SiH2I2* → SiH2I* + I* over Si-terminated TaSi2(10-12) in the presence of 3.9 N(CH3)2 per nm², slab area 1.53 × 10⁻¹⁴ cm² per cell by harmonic transition-state theory on r²SCAN+rVV10//rev-vdW-DF2 (remark: the same calculation in rev-vdW-DF2 missed its lab check on clean surfaces' barriers; the surface itself rearranges; the layer rearranges into a higher form than its reference, and a lower one may exist; an adsorbed state may be short-lived; only an estimate, as no saddle converged) → log10 of the reverse rate constant in s⁻¹ at 300 °C, per site at unit coverages -1.6